lanthanum indate (P63cm) | HSE06 hybrid DFT | theoretical direct band gap 3.78 eV | theoretical fundamental gap including spin–orbit effects 3.63 eV
silver tetraiodozincate (Pmn21) | HSE06 hybrid DFT | theoretical direct band gap 3.20 eV | theoretical fundamental gap including spin–orbit effects 2.90 eV | theoretical SOC-corrected minimum direct gap 2.90 eV
C22H14Br2N2 (Pnc2) | HSE06 hybrid DFT | theoretical direct band gap 4.24 eV | theoretical fundamental gap including spin–orbit effects 4.12 eV
Ba3Sc2TeO9 (P63mc) | HSE06 hybrid DFT | theoretical direct band gap 4.97 eV | theoretical fundamental gap including spin–orbit effects 4.97 eV | theoretical SOC-corrected minimum direct gap 4.97 eV
Bi2Ge3O9 (P63/m) | HSE06 hybrid DFT | theoretical direct band gap 4.53 eV | theoretical fundamental gap including spin–orbit effects 4.37 eV | theoretical SOC-corrected minimum direct gap 4.37 eV
PdRuCl6 (C2/m) | r²SCAN+rVV10 | theoretical direct band gap 0.80 eV
Cs2Se2 (Pbam) | HSE06 hybrid DFT | theoretical direct band gap 2.35 eV | theoretical fundamental gap including spin–orbit effects 2.24 eV
YRuO4 (P21/c) | HSE06 hybrid DFT | theoretical direct band gap 1.89 eV
Zn2Co3O8 (P63mc) | HSE06 hybrid DFT | theoretical direct band gap 2.36 eV
Na2HTeSO5F3 (P21/c) | HSE06 hybrid DFT | theoretical direct band gap 5.57 eV | theoretical fundamental gap including spin–orbit effects 5.49 eV | theoretical SOC-corrected minimum direct gap 5.49 eV
AgCuCl4 (C2/c) | HSE06 hybrid DFT | theoretical direct band gap 1.60 eV
ReSbO2F8 (P21/c) | HSE06 hybrid DFT | theoretical direct band gap 5.64 eV | theoretical fundamental gap including spin–orbit effects 5.44 eV | theoretical SOC-corrected minimum direct gap 5.49 eV
NaTe3 (P-3c1) | HSE06 hybrid DFT | theoretical direct band gap 0.97 eV | theoretical fundamental gap including spin–orbit effects 0.91 eV | theoretical SOC-corrected minimum direct gap 0.93 eV
Na2TaPN4 (I-4) | HSE06 hybrid DFT | theoretical direct band gap 4.40 eV | theoretical fundamental gap including spin–orbit effects 4.05 eV | theoretical SOC-corrected minimum direct gap 4.37 eV
ordered K2.5Na0.5CeS3O12 (C2/m) | HSE06 hybrid DFT | theoretical direct band gap 4.83 eV
Cs2HgSeBr6 (I4/mmm) | HSE06 hybrid DFT | theoretical direct band gap 1.94 eV | theoretical fundamental gap including spin–orbit effects 1.87 eV | theoretical SOC-corrected minimum direct gap 1.95 eV
Rb2AgAu3I8 (C2/c) | r²SCAN+rVV10 | theoretical direct band gap 0.77 eV | theoretical fundamental gap including spin–orbit effects 0.72 eV
RbErCdBr6 (P-31c) | HSE06 hybrid DFT (remark: 4f levels left out) | theoretical direct band gap 4.69 eV
Ba5Ga4Te4S7 (Imm2) | HSE06 hybrid DFT | theoretical direct band gap 1.92 eV | theoretical fundamental gap including spin–orbit effects 1.84 eV | theoretical SOC-corrected minimum direct gap 1.84 eV
C7H3NO6U (P212121) | r²SCAN+rVV10 | theoretical direct band gap 2.92 eV | theoretical fundamental gap including spin–orbit effects 2.53 eV
BaPr2In2O7 (P42/mnm) | r2SCAN meta-GGA (remark: 4f levels left out) | theoretical direct band gap 3.21 eV
TlAgRuF6 (C2) | HSE06 hybrid DFT | theoretical direct band gap 2.48 eV
K2Ag(CO3)2 (C2/m) | HSE06 hybrid DFT | theoretical direct band gap 1.88 eV
Ac2PH2Cl (P-3m1) | r2SCAN meta-GGA | theoretical direct band gap 1.87 eV | theoretical fundamental gap including spin–orbit effects 1.86 eV